{"formula": "Na2MnUSe4", "sg": "P2/m", "xc": "r2SCAN", "m_e* [m_e]": 4.10}
{"formula": "KBiVBr6", "sg": "P-31c", "xc": "r²SCAN+U+rVV10", "m_e* [m_e]": 7.40}
{"formula": "CeCoO3", "sg": "Cmcm", "xc": "r²SCAN+U", "m_e* [m_e]": 32.00}
{"formula": "Cs2ReO2S2", "sg": "C2/c", "xc": "r²SCAN+rVV10", "m_e* [m_e]": 13.00}
{"formula": "Li4TiOsO6", "sg": "C2", "xc": "r2SCAN", "m_e* [m_e]": 17.00}
{"formula": "ErMn2O5", "sg": "Pbam", "xc": "r²SCAN+U", "m_e* [m_e]": 4.30}
{"formula": "GaAsSeS3", "sg": "P1", "xc": "r²SCAN+rVV10", "m_e* [m_e]": 0.72}
{"formula": "K2Hg3Te2", "sg": "C2/m", "xc": "r²SCAN+rVV10", "m_e* [m_e]": 0.23}
{"formula": "C12H18N2O2", "sg": "P21/c", "xc": "r²SCAN+rVV10", "m_e* [m_e]": 13.00}
{"formula": "Cs2Zn3Se4", "sg": "Ibam", "xc": "r²SCAN+rVV10", "m_e* [m_e]": 0.23}
{"formula": "RbLaCdSe3", "sg": "Cmcm", "xc": "r²SCAN+rVV10", "m_e* [m_e]": 0.29}
{"formula": "C14H4Br10", "sg": "P-1", "xc": "r²SCAN+rVV10", "m_e* [m_e]": 0.70}
{"formula": "InSb3Se6", "sg": "P21/m", "xc": "r²SCAN+rVV10", "m_e* [m_e]": 0.25}
{"formula": "ZnNiCoO(PO4)2", "sg": "Pnma", "xc": "r²SCAN+U", "m_e* [m_e]": 2.10}
{"formula": "rhombohedral GaMo4Se8", "xc": "r2SCAN", "m_e* [m_e]": 11.00}
{"formula": "KTlGa2I4", "sg": "P2/m", "xc": "r²SCAN+rVV10", "m_e* [m_e]": 0.32}
{"formula": "Rb2Ag2CaBr6", "sg": "C2/m", "xc": "r²SCAN+rVV10", "m_e* [m_e]": 0.41}
{"formula": "CaCrSiO5", "sg": "C2/c", "xc": "r²SCAN+U", "m_e* [m_e]": 0.95}
{"formula": "bismuth scandium oxide", "sg": "R3m", "xc": "r2SCAN", "m_e* [m_e]": 0.52}
{"formula": "CsNaMoO4·2H2O", "sg": "P212121", "xc": "r2SCAN", "m_e* [m_e]": 11.00}
{"formula": "TiVBr6", "sg": "P-31m", "xc": "r²SCAN+U+rVV10", "m_e* [m_e]": 2.10}
{"formula": "KNp(AsO4)2", "sg": "C2/m", "xc": "r2SCAN", "m_e* [m_e]": 5.70}
{"formula": "Ta3O7F", "sg": "Cmmm", "xc": "r2SCAN", "m_e* [m_e]": 0.50}
{"formula": "Ba4SnF10", "sg": "I4/m", "xc": "r2SCAN", "m_e* [m_e]": 1.30}